DFT results

According to r2SCAN on r2SCAN+rVV10 geometries, a free-standing (101) film of 6 cation layers cut from tetragonal (P42/nmc) ZrO2 (indexed on a 3.6 × 3.6 × 5.2 Å cell, bare, doped with 1 Ba for Zr and 1 O vacancy per 45 Å² cell, dopants in the second cation layer) (remark: the same calculation in r2SCAN+rVV10 missed its lab check; includes the doped film's leaving its phase with the dopants in the middle) has a barium segregation energy from the film interior, negative if favorable of -0.388 eV per Ba.